r²SCAN+rVV10 run on GdYH2I4 (P-6m2) finished: E_hull = 0.0 meV atom⁻¹, cohesion energy = 3.78 eV atom⁻¹, theoretical density = 5.85 g/cm3, DFT+SOC formation energy = -1.378 eV atom⁻¹
r²SCAN+U run on Rb2NiAuO4 (Cm) finished: bulk modulus K = 35 GPa
r²SCAN run on ZrTi3Rh2 (P4mm) finished: lightness in the CIE L*a*b* color space = 83, a* (CIELAB colour) = -3, color parameter b* = 5, metric chroma C*_ab = 6
r²SCAN run on TiCoPt2 (P4/mmm) finished: Bader volume averaged over Ti sites = 8.8 Å^3, Bader volume averaged over Co sites = 11.2 Å^3, Bader volume averaged over Pt sites = 18.1 Å^3
r²SCAN run on BaMg3Zn (P63/mmc) finished: ε_1 at 633 nm = -7.1, imaginary part of the dielectric constant at a wavelength of 633 nm = 18
r²SCAN run on Ni4AuGa (C2/m) finished: Ni 3d partial density of states at the Fermi level per eV per Ni atom = 1.23, Au 5d partial density of states at the Fermi level per eV per Au atom = 0.21, Ga 4s partial density of states at the Fermi level per eV per Ga atom = 0.071, Ga 4p partial density of states at the Fermi level per eV per Ga atom = 0.20
r²SCAN run on Sc2HfAl3 (Imma) finished: plasma frequency ω_p = 3.80 eV, root-mean-square Fermi velocity = 3.99 ×10⁵ m/s, ρ_0λ product = 14.9 ×10⁻¹⁶ Ω m², minimum unscreened plasma frequency = 3.29 eV, Drude plasma energy (maximum over directions) = 4.04 eV, ρλ product along the best axis = 12.9 ×10⁻¹⁶ Ω m²
r²SCAN run on TaNb3Mn8 (P1) finished: net spin moment with SOC = 0.56 μB per formula unit
r²SCAN run on Sc4Pt2Cu3 (P-3m1) finished: interband part of Im ε(ω) at a photon energy of 3 eV = 8.3, interband part of Im ε(ω) at a photon energy of 5 eV = 9.6
r²SCAN run on Zr2Ni2GaSb (I-42d) finished: modulus of rigidity (G) = 81.4 GPa, tensile modulus = 204 GPa, Poisson's ratio = 0.25, theoretical density = 7.55 g/cm3, hydrostatic bulk modulus = 136 GPa, universal anisotropy index A^U = 0.03
r²SCAN+U shifted to the HSE06 gap run on Na4LiV3O8 (C2/m) finished: calculated onset energy in excess of the band gap E_g = 0.11 eV, photon energy hν at the 10 per micron onset of direct absorption = 2.34 eV, direct-transition absorption coefficient α(589 nm) = 0.00 per μm, ideal solar cell efficiency η (thickness L = 0.5 μm, direct absorption) = 16.3 %
r²SCAN run on Ni2AgGa2 (P4/mbm) finished: reflectance at 450 nm = 48 %, reflectance at 550 nm = 50 %, reflectance at 633 nm = 48 %, reflectance at 650 nm = 48 %
r²SCAN run on PdPt9Ga2 (P4/mmm) finished: palladium 4d occupation number per atom = 9.2, barycentre of the filled part of the Pd 4d band referenced to the Fermi energy = -2.81 eV, platinum 5d occupation number per atom = 8.9, barycentre of the filled part of the Pt 5d band referenced to the Fermi energy = -3.46 eV, gallium 4s occupation number per atom = 1.2, barycentre of the filled part of the Ga 4s band referenced to the Fermi energy = -7.46 eV
r²SCAN run on Mg3NbFe8 (R3m) (remark: metallic, and in good metals electrons carry most of the heat) finished: B/G = 1.66, speed of longitudinal sound waves = 5.78 km/s, shear sound velocity = 3.34 km/s, mean sound velocity v_m = 3.71 km/s, Θ_D = 458 K, κ_min = 1.2 W/mK
r²SCAN run on PdAu2Zn8 (Imm2) finished: ΔE_f = -0.20 eV atom⁻¹
r²SCAN run on Sc2Ni2Zn3 (C2/m) finished: modulus of rigidity (G) = 46.5 GPa, tensile modulus = 122 GPa, Poisson's ratio = 0.32, theoretical density = 6.33 g/cm3, hydrostatic bulk modulus = 110 GPa, universal anisotropy index A^U = 0.72